Simulation summary

Ag2PdY3(110) in P4/mmm, tetragonal, 5.0 Å film by vdW-DF3-opt2 (remark: doubtful: it includes the strain energy of another functional's geometry) => surface energy γ 1.1 J/m^2
MnFe3Co2Ni4 in Pmm2 by MEAM (force field) => highest zone-center phonon frequency of the computed cell 278.4 cm⁻¹, ΔE_mix vs. Pmmm MnFe5Ni4 and Pmmm MnCo5Ni4 -14.92 meV per atom
BaCrS3 in P63/mmc by GGA-PBEsol => unit-cell parameter a 6.582 angstrom, c-axis length 5.480 angstrom, ρ_calc 4.611 g/cm^3, mean nearest-neighbour distance 2.515 angstrom, minimum interatomic distance 2.321 angstrom
MgSr2PoO6 in C2/m, monoclinic, Va_O⁰ center (3-fold site), 30-atom cell, from the pure elements by r²SCAN => energy of formation 2.2 eV
Ga2S3 (gallium(III) sulfide) in I4_1md, tetragonal by DD-r2SCANH => calculated maximum gap around the Fermi energy 4.490 eV, calculated energy gap between occupied and unoccupied states 4.490 eV [experiment: Ga2S3 (Cc): band gap 2.8 eV]
Cu2YSi2 in I4/mmm, tetragonal by r²SCAN => cell volume per atom 16 Å³ per atom
Pb2HgF6 in Immm, (001) surface, 12.2 Å film by PET-MAD-S 1.6 (machine-learned potential) => surface energy γ 0.3 J/m^2
Lu2Ir2O7 in Fd-3m, P substituting for O (next to 4 Lu), 1 in 28 by GAM => energy of substitution 8.6 eV
VY3O6 in R-3, rhombohedral, N_O center (site 2 of 2), 1 in 24 by HSE (remark: doubtful: it includes the strain energy of another functional's geometry) => energy of substitution 3.8 eV
Mo2Ru5Co in P4/mmm by r²SCAN => cell volume per atom 14 Å³ per atom
AlGa4In2ScAs8 in Pm, monoclinic by SCAN => calculated band-gap energy 0.3 eV
Cr3Ta4C7 in R3, rhombohedral, Ti_Ta center (site 1 of 2), 1 in 8 by r²SCAN => unit-cell parameter a 8.164 angstrom, c-axis length 7.539 angstrom, ⟨d⟩ from the doped site to its 6 NNs 2.177 angstrom, relative change in mean atomic volume -0.844 %
GaNi2Hf2Sb in I-42d, tetragonal by r²SCAN => cell volume per atom 18 Å³ per atom
CuNiCa2(11-20) in R3m, rhombohedral, 8.1 Å film by DFT-LDA => work function Φ 3.3 eV
Au2Ta3 in I4/mmm, tetragonal, Va_Au⁰ center, 25-atom cell by BEEF-vdW => electronic density of states near the Fermi level (within about 0.4 eV) 0.627 states/eV per atom
Co8Ti in I4/mmm, tetragonal by r²SCAN (remark: doubtful) => calculated band-gap energy 0.0 eV